Computed values

Sc5Pd9ZnSn4 in I-4, (101) face; r²SCAN; surface energy: 1.36 J/m2
PbSb2O6-type strontium metaantimonate in P-31m, (0001) face; r²SCAN; surface energy: 0.92 J/m2
Ho2ScHfRe4Os4 in P3m1, (10-12) face; r²SCAN; surface energy: 2.51 J/m2
Li16Zn8Al16Se39 in P1, (10-1) face; r2SCAN+rVV10 (remark: may be polar); surface energy: 0.72 J/m2
MgGa2SiP4 in Pmn21, (120) face; r²SCAN; surface energy: 0.78 J/m2
Sb2Si2O7 in C2/m, (001) face; r²SCAN; surface energy: 0.14 J/m2
beta-magnesium silicide, (111) face; r²SCAN; surface energy: 0.67 J/m2
OsIrSiP7 in P21, (031) face; r²SCAN (remark: may be polar); surface energy: 1.64 J/m2
Ru2Ir3B3 in P63/mmc, (10-12) face; r²SCAN; surface energy: 2.52 J/m2
ordered Hg0.75Zn0.25Te in I-42m, (110) face; r2SCAN+rVV10; surface energy: 0.30 J/m2
NaAgBeSiS4 in I-4, (101) surface; r²SCAN; surface energy: 0.44 J/m2
double perovskite Cs2TlAgCl6, (110) face, alt. termination; r2SCAN+rVV10; surface energy: 0.50 J/m2
ScNiCu2 in Pmmn, (010) face, spin-restricted; r²SCAN; surface energy: 1.65 J/m2
ZrIrGa2 in Cmcm, (041) surface; r²SCAN; surface energy: 1.68 J/m2
Cs6Cu3MnTa2Se4S8 in Fddd, (011) surface; r²SCAN; surface energy: 0.16 J/m2
Ta3AlSi5 in C2, (021) face; PBEsol; surface energy: 2.46 J/m2
OsSbAs in Pmn21, (110) surface; r2SCAN+rVV10; surface energy: 1.58 J/m2
ScTi5N3 in C2/m, (001) face; r²SCAN; surface energy: 1.90 J/m2
Ge2TeO6 in P31m, (10-11) face; r2SCAN+D4; surface energy: 0.79 J/m2
RhPtGe2 in Pmn21, (001) surface; r²SCAN; surface energy: 1.60 J/m2
K2Pb3O4 in P1, (110) surface; r²SCAN; surface energy: 0.38 J/m2
ZrPtGe in P-6m2, (10-11) face; r²SCAN; surface energy: 1.14 J/m2
SmBO3 (samarium borate) in Pnma, (112) face; r²SCAN; surface energy: 1.01 J/m2
β-cadmium diphosphide in P43212, (101) face; r²SCAN; surface energy: 0.72 J/m2